First-principles data

At the DFT-HSE06 level, Pt3AuAl8 (Pm-3m) shows an enthalpy of formation of -0.88 eV atom⁻¹.